DFT results

Crystal & Case & Functional & Remark & Mean ICOHP per H-Si bond, added H with 1 Si neighbors [eV] & Mean ICOBI per H–Si bond, added H with 1 Si neighbours \\
\hline
Si(111):H with one H on every top-layer Si atom, after uptake of 1.7 HCl per nm² & 1.15 nm² surface cell & r2SCAN+rVV10 & a rebuilt layer, which a real surface needn't reach; from a provisional projection & -6.11 & 0.93 \\